Computed values

Q: What does DFT (r2SCAN) give for tantalum diffusing interstitially in hexagonal NbSi2 (space group P6222) (remark: not checked against measurements)?
A: The Em along [001] is 1.00 eV, the Em (3D) is 1.29 eV, the solution energy at the highest saddle point, relative to bulk Ta is 5.62 eV, the true interstitial energy above the ground-state configuration on a host lattice site is 0.10 eV and the migration barrier for purely interstitial diffusion, without occupying a host lattice site is 0.89 eV.

Q: What does transition-state theory with Eckart tunneling on r²SCAN-D4//ωB97X-D3(BJ) give for the protonolysis reaction Ti(CH3O)2Cl2(g) + CH3OH(g) → Ti(CH3O)3Cl(g) + HCl(g) (remark: the same calculation in ωB97M-V missed its lab check on rates)?
A: The log10 k_HPL at 100 °C (k in cm³/molecule/s) is -14.8, the log10 k_HPL at 200 °C (k in cm³/molecule/s) is -14.7, the log10 k_HPL at 300 °C (k in cm³/molecule/s) is -14.7 and the log10 k_HPL at 400 °C (k in cm³/molecule/s) is -14.6.

Q: What does DFT (r2SCAN) give for an In atom (bonded to 6 O; to 5 O without the defect; 3.39 Å from the defect) at an O vacancy (charge +2; the missing O was bonded to 1 Ga and 2 Zn; nearest metals Zn at 2.0 Å, Ga at 2.4 Å, Zn at 2.7 Å, Zn at 2.8 Å and Ga at 3.3 Å) in a-In–Ga–Zn–O with cation ratio In:Ga:Zn = 2:1:3 (remark: such values missed their lab check, which had only other elements; a learned potential made the glass; includes a lasting rearrangement of the glass)?
A: The ¹¹⁵In quadrupole coupling C_Q (eQV_zz/h) is -155 MHz and the electric field gradient asymmetry parameter is 0.80.

Task: estimate the PBEsol on HSE06 geometries result for a pair made of a substitutional fluorine impurity at the oxygen site and a substitutional yttrium impurity at the titanium site in anatase O2Ti (charge +1, spin 1/2, about C2v symmetry, nucleus: Y with 5 O at 2.14 to 2.33 Å and 1 F at 2.22 Å, part of the defect, 2.33 Å from the atom with the most spin) (remark: a lower, rearranged state exists; the isotropic part lacks core polarization).
Answer: isotropic HFCC of ⁸⁹Y 4.29 MHz and anisotropic ⁸⁹Y hyperfine parameter b (A∥ = a + 2b) -0.37 MHz

Q: What does r²SCAN+rVV10 give for the band of the symmetric B-O stretch of OH bonded to B (mixed with the Si-O stretch of O bonded to B and Si; motion of the slab's own bonds; one mode per cell) at the reacting site before the step B-O-H* + HfCl4 → B-O-HfCl3* + HCl (earlier: BCl3 binds at O-H and loses Cl as HCl, then H2O replaces the grafted group's Cl with OH, releasing HCl (twice)) on α-cristobalite SiO2(101) with a single-silanol density of 4.9 nm⁻² (1.6 nm² cell) (remark: such values missed their lab check in r2SCAN+rVV10; less sure, as it couples to atoms that were held)?
A: The harmonic vibrational wavenumber ν̃ is 754 cm⁻¹ and the harmonic freq. (deuterated, H → D) is 708 cm⁻¹.

Q: What does r²SCAN+rVV10 give for the reaction AsH3(g) + CH3* → AsH2* + CH4(g) (exchange with a surface group; the molecule's H atom bonds to the surface group's C atom, and the rest of the molecule stays on the surface) at a surface In atom on otherwise clean InP(110) (a neighbouring P bears H, 1.47 nm² cell)?
A: The R(H-C) in the transition-state geometry, new bond is 1.50 Å, the transition-state interatomic distance of the As–H bond broken in the reaction is 1.78 Å, the transition-state interatomic distance of the In–C bond broken in the reaction is 2.35 Å and the lower bound on ν_imag at the transition state is 1117 cm⁻¹.

Task: estimate the r²SCAN+rVV10 result for wurtzite GaN with Mg on 8.33% of the cation sites and Si on 8.33% of the cation sites ((0001) film at 0% biaxial strain, one quasi-random Ga40Mg4Si4N48 cell, lowest unconstrained path found for polarization reversal in 48 formula units).
Answer: cell volume per cation at the saddle point 22.84 Å³, c/a ratio at the saddle point 1.656 and theoretical band gap Eg (at the transition state) 2.25 eV

Q: What does PBE0-D3(BJ)/SMD//B3LYP-D4 give for the cleavage of the Mo–O bond by HF in water for the MoO2(OH)-OMoO2OH cluster model of MoO3 (6 further explicit waters, etchant at 1 mol/L, a path on which the metal first binds the new group) (remark: this method missed its lab check; the change with temperature is unreliable; the metal has fewer neighbors than in many solids, so may react far more easily than its film; the metal may hold too few waters; ωB97M-V's barriers on metals are below measured ones; forms with a further bridge, which can be much lower, were left out)?
A: The common logarithm of the transition-state theory (TST) rate per bond per second in 1 molar etchant at 80 °C is 6.3.

Q: What does PBEsol on rescaled r²SCAN geometries give for chlorine trapped by the nickel vacancy in cubic Ni3Si (space group Pm-3m) (remark: not checked against measurements; the small cell strains the interstitial, raising its energy)?
A: The log10 of the vacancy concentration per host atom required to trap 50% of the Cl at 100 °C is -57.4, the log10 of the vacancy concentration per host atom required to trap 50% of the Cl at 400 °C is -31.5 and the log10 of the vacancy concentration per host atom required to trap 50% of the Cl at 800 °C is -19.5.

Q: What does transition-state theory with Eckart tunneling on PBE0-D3(BJ)//ωB97X-D3(BJ) give for the isolated-molecule (gas-phase) reaction Mo(N(CH3)2)4 + N2H4 → Mo(N(CH3)2)3(NH2NH) + HN(CH3)2 (remark: the same calculation in ωB97M-V missed its lab check on rates)?
A: The log10 k_HPL at 100 °C (k in cm³/molecule/s) is -21.1, the log10 k_HPL at 200 °C (k in cm³/molecule/s) is -19.8, the log10 k_HPL at 300 °C (k in cm³/molecule/s) is -18.9 and the log10 k_HPL at 400 °C (k in cm³/molecule/s) is -18.2.

Q: What does DD-RSH-CAM give for a sodium interstitial defect in cubic ordered Mg0.125Zn0.875Se (space group F-43m) (an ordered alloy) (remark: a lower state may be missing; this method missed its lab check)?
A: The highest stable defect charge state is 1 e and the minimum stable charge q_min is 0.00 e.

Task: estimate the r²SCAN+rVV10 result for an unsupported (010) nanosheet comprising 6 cationic layers of orthorhombic Pca21-Hf0.5Zr0.5O2 (polar axis c, Hf and Zr in alternate planes, 1×2 cell, bare) (remark: not checked against measurements; it may have no barrier to the lower form; only metastable).
Answer: avg. O bond length (O CN = 2, lower-E_vac side) 1.98 Å, average Bader charge of 2-fold cation-coordinated oxygen at the lower-vacuum-level surface -1.23 e, avg. O bond length (O CN = 4, lower-E_vac side) 2.23 Å and average Bader charge of 4-fold cation-coordinated oxygen at the lower-vacuum-level surface -1.37 e

Task: estimate the harmonic transition-state theory on r²SCAN+rVV10//rev-vdW-DF2 result for the reaction Co(iPr-dad)2* → Co(CH3CH(CH3)NCHCNCH(CH3)CH3)(iPr-dad)* + H* on Co/Si-terminated CoSi(100) precovered with 2.6 CH3 per nm² (1.56 nm² cell, iPr-dad: 1,4-diisopropyl-1,4-diazabutadiene) (remark: the same calculation in rev-vdW-DF2 missed its lab check on clean surfaces' barriers; the energy of spin polarization is rev-vdW-DF2's; the program warned about an electronic state; the slab's lower magnetic state isn't used; may be too fast, as any rise to the separated fragments isn't counted).
Answer: lg(k_fwd/s⁻¹) at 200 °C 5.2, lg(k_fwd/s⁻¹) at 300 °C 6.6 and lg(k_fwd/s⁻¹) at 400 °C 7.6

Task: estimate the hybrid DFT (HSE06) result for H interstitial in amorphous In-Sn-O (In:Sn = 5:1) (155-atom sample no. 5, Fermi level at the conduction band minimum, against ½H2) (remark: a learned potential made the glass; not checked against measurements).
Answer: E_f at the most stable site (q = +1) -1.70 eV, defect formation energy at the lowest-energy site (q = -1, only the hydride counted for q = -1) 1.57 eV and E_form at the most stable site (OH beside 2 trapped e⁻, q = -1) 0.85 eV

Task: estimate the ωB97M-V/SMD//B3LYP-D4 result for the intermediate in the aqueous cleavage of the Si-Br bond of Si(SiH3)3-Br (a cluster model of silicon after a halogen's etch) by F⁻ (4 further explicit waters, etchant at 1 mol/L, associative path; at this point: adduct).
Answer: Wiberg bond order (WBO) of the silicon–bromine bond to the leaving group 0.23, q_IAO(central Si) 0.46 e, intrinsic atomic orbital (IAO) charge of the departing bromine -0.71 e and Wiberg bond order of the new Si–F bond 0.48

Task: estimate the DD-PBE0 on HSE06 geometries result for In on Ga's site next to Mn on Ga's site in wurtzite GaN (space group P63mc) (charge +1, spin 3/2, about C1 symmetry, nucleus: Mn with 4 N at 1.86 to 1.93 Å, part of the defect and with the most spin) (remark: transition-metal guests' couplings missed their lab check; the orbital term is left out, and may be large).
Answer: isotropic ⁵⁵Mn HFC a_iso -85.6 MHz and axial hyperfine constant b(⁵⁵Mn) (A∥ = A_iso + 2b) -23.7 MHz

Q: What does DFT (r2SCAN) give for a chlorine interstitial defect in tetragonal CNTi2 (space group I41/amd) (another low site, Cl takes a site of N and pushes that atom out, Cl next to 6 Ti and 7 C and 4 N, one N atom moved from its own site to a site of C, host C displaced off the lattice sites, 0.03 Å from the nearest ideal N site)?
A: The energy quantum of the softest of the three localised chlorine vibrations with the host held fixed is 40 meV, the ħω_2 of Cl in the frozen host (ω1 ≤ ω2 ≤ ω3) is 42 meV and the highest Cl vibrational frequency ħω in the rigid-lattice approximation is 44 meV.

Q: What does harmonic transition-state theory on RPBE//rev-vdW-DF2 give for the surface reaction AlH3F* + ZrF3* → ZrHF3* + AlH2F* on Al-terminated D0_23-ZrAl3(110)?
A: The lg(kf/s⁻¹) at 200 °C, site-normalised, unit coverages is 12.2, the lg(kf/s⁻¹) at 300 °C, site-normalised, unit coverages is 12.4, the lg(kf/s⁻¹) at 400 °C, site-normalised, unit coverages is 12.5 and the log₁₀(k_−1/s⁻¹), reverse step, per site with θ = 1 for each reacting adsorbate, T = 300 °C is 6.8.

Q: What does harmonic transition-state theory on RPBE//rev-vdW-DF2 give for the elementary step cyclo[CH(SiI3)CHCHCHCH]* → cyclo[CH(SiI2)CHCHCHCH]* + I* on C54-type TiSi2(131) with mixed Si/Ti termination (lattice setting a < b < c) (remark: close to its periodic image, so may depend on the cell's size; it probably has a faster way to split)?
A: The lg(k_fwd/s⁻¹) at 200 °C is 10.3, the lg(k_fwd/s⁻¹) at 300 °C is 10.6, the lg(k_fwd/s⁻¹) at 400 °C is 10.8, the log₁₀(k_−1/s⁻¹), reverse step, per site with θ = 1 for each reacting adsorbate, T = 300 °C is -4.8 and the log10 γ at 300 °C, γ = reaction probability per gas-surface collision is -4.6.

Q: What does HSE06 on r²SCAN geometries give for an O atom (bonded to 1 In and 2 Ga; 2.60 Å from the defect) at interstitial H (charge -1; as H on metal; nearest metals Ga at 1.6 Å, In at 2.6 Å, Ga at 2.7 Å, Zn at 2.7 Å and Ga at 2.8 Å) in a-In–Ga–Zn–O with cation ratio In:Ga:Zn = 2:1:1 (remark: such values missed their lab check; a learned potential made the glass; usually not the lowest form at this charge; the sign means little, as η is near 1)?
A: The ¹⁷O quadrupolar coupling constant C_Q is -3.82 MHz.

Task: estimate the optB88-vdW//rev-vdW-DF2 result for the reaction 2 Co(iPr-amd)2(g) + SiH2I2(g) → Co2Si(s) + 2 HiPr-amd(g) + 2 CH3CH(CH3)NCCH2(g) + 2 CH3CN(g) + C2H4(g) + 2 H2(g) + 2 HI(g) (HiPr-amd: N,N'-diisopropylacetamidine, iPr-amd: N,N'-diisopropylacetamidinate) (remark: this method missed its lab check, putting depositions too far uphill).
Answer: ΔE_elec of reaction 4.62 eV, reaction free energy ΔG(T = 200 °C, pi = 1 bar for each gas) -2.49 eV, reaction free energy ΔG(T = 300 °C, pi = 1 bar for each gas) -3.78 eV and reaction free energy ΔG(T = 400 °C, pi = 1 bar for each gas) -5.06 eV

Task: estimate the r²SCAN+rVV10 result for the band of the antisymmetric Si-O stretch of O bonded to Ga and Si (mixed with the Ga-O stretch of O bonded to Ga and Si; one mode per cell) at the reacting site after the step O-H* + O-SiH2(NHtBu)* → (O)2SiH2* + tBuNH2 (earlier: SiH2(NHtBu)2 binds at O-H and loses NHtBu as tBuNH2) on amorphous InGaZnO4 with 6.9 OH per nm² (1.2 nm² cell) (remark: one small patch, and a learned potential made the glass; the product may have lower forms).
Answer: average bond length for the stretching mode 1.630 Å, Cartesian harmonic force constant k coupling the two atoms along their bond 26.1 eV/Å² and contrib. of named motion to band 56 %

Q: What does hybrid DFT (HSE06) give for a substitutional calcium impurity at the gallium site in alpha-Ga2O3 (space group R-3c) (remark: the host's gap may be too narrow; not checked against measurements)?
A: The transition level ε(1+/1-) measured from the VBM is 0.89 eV and the transition level ε(1+/1-) measured down from the CBM is 3.75 eV.

Q: What does r²SCAN+rVV10 give for layered hexagonal (held flat) AlN with Zn on 16.7% of the cation sites and Ti on 16.7% of the cation sites (clamped to the wurtzite phase's (0001) plane at +3% biaxial strain, one quasi-random Al32Zn8Ti8N48 cell)?
A: The mean qB(Al) is 2.52 e, the mean qB(Zn) is 1.15 e, the mean qB(Ti) is 2.05 e and the mean qB(N) is -2.21 e.

Task: estimate the rev-vdW-DF2 result for CCO adsorbed on O-precovered Mo(321) with 18.9 O atoms per nm² (1.11 nm² cell) (remark: the surface itself rearranges; the layer rearranges into a lower form than its reference; an adsorbed state may be short-lived; may include a further rebuilding of the surface).
Answer: net QTAIM charge on the adsorbate -0.66 e, work function change upon adsorption, ΔΦ -0.09 eV and highest unscaled harmonic adsorbate frequency ω_max 2075 cm⁻¹

Task: estimate the RPBE//r²SCAN+rVV10 result for the reaction 1/2 H2(g) → H(surface) on initially bare 4H-SiC(11-20), after adsorbing 3.7 H per nm² (1.07 nm² cell) (remark: r2SCAN+rVV10 missed its lab check on metals).
Answer: ΔEr averaged over coverage from 0 to this value -1.10 eV and coverage-averaged reaction energy, 1.9 nm⁻² → this coverage -1.11 eV

Task: estimate the ωB97M-V/SMD//B3LYP-D4 result for Sc-O bond breaking by HF(aq) plus H3O⁺(aq) in Sc2O3 modeled as a Sc(OH)2(H2O)-OSc(OH)2(H2O) cluster (3 further explicit waters, etchant at 1 mol/L, its parts already together, a path on which the metal first binds the new group) (remark: this method missed its lab check; includes the metal's uptake of water; the metal may hold too few waters; forms with a further bridge, which can be much lower, were left out).
Answer: Gibbs energy change ΔG for forming the prereaction complex from the separated reactants at 25 °C -173.9 kJ mol⁻¹, ΔG‡(TS1) vs. separated reactants (Sc–F formation, 25 °C) -147.5 kJ mol⁻¹, relative Gibbs energy ΔG of the intermediate (bond uncleaved, incoming non-water group bound to the metal, 25 °C, separated reactants as zero) -204.8 kJ mol⁻¹, relative free energy of TS2 at 25 °C (Sc-O cleavage, separated reactants taken as zero) -157.5 kJ mol⁻¹ and product-complex free energy at 25 °C, referenced to the free reactants -191.6 kJ mol⁻¹

Q: What does PW6B95-D3(BJ)//ωB97X-D3(BJ) give for the reactant complex of the gas-phase oxidative addition Ru(Me-amd)2(CO) + CH4 → RuH(Me-amd)2(CH3)(CO) (singlet; Me-amd: N,N'-dimethylacetamidinate) (remark: not checked against measurements)?
A: The relative enthalpy at 298 K (vs. separated reactants) is -20.0 kJ mol⁻¹.

Q: What does r²SCAN with HSE06 band edges give for a cobalt interstitial defect in orthorhombic ordered Mg0.5Zn0.5O (space group Pmc21) (an ordered alloy) (remark: a lower state may be missing; less sure for a partly filled d or f shell; an unsure finite-size correction; the host's gap may be too narrow)?
A: The transition level ε(3+/2+) measured from the VBM is 0.31 eV, the transition level ε(3+/2+) measured down from the CBM is 3.56 eV, the transition level ε(2+/1+) measured from the VBM is 2.42 eV and the transition level ε(2+/1+) measured down from the CBM is 1.44 eV.

Q: What does PBE0-D3(BJ)//ωB97X-D3(BJ) give for gaseous As(SMe)3 (name: tris(methanethiolato)arsine) (remark: not checked against measurements)?
A: The vertical ionization energy is 8.20 eV, the adiabatic ionisation potential (AIP) is 7.90 eV, the adiabatic electron affinity (AEA) is 0.45 eV and the vertical detachment energy of the anion is 1.63 eV.

Task: estimate the DD-r²SCAN result for a vacancy of In next to interstitial F in bixbyite In2O3 (space group Ia-3) (on the In site with 6 O neighbours at a mean 2.19 Å, net spin 2 μB at charge 0 and 1 μB at charge -1) (remark: the same atoms are lower as another defect; one charge is never the lowest (negative U)).
Answer: transition level ε(0/1-) measured from the VBM 2.51 eV and transition level ε(0/1-) measured down from the CBM 1.01 eV

Task: estimate the binary-encounter-Bethe (BEB) theory on G0W0 levels//ωB97X-D3(BJ) result for gaseous CoF(CO)2 (name: dicarbonylfluorocobalt) (remark: not checked against measurements).
Answer: maximum total ionisation cross section by electron impact 11.0 Å² and electron energy E_max at peak ionization cross section 108 eV